## Nb2PtZn3 (space group P63/mmc)
r²SCAN results
width of the hyperbolic region: 0.00 eV
mean ε2 over 800–2500 nm (interband only, no Drude term): 50

## LiBaCu2P2 (lithium barium copper phosphide) (space group P-3m1)
r²SCAN results
average net Bader charge per Li atom: 0.86 e
average net Bader charge per Ba atom: 1.25 e
average net Bader charge per Cu atom: 0.09 e
average net Bader charge per P atom: -1.15 e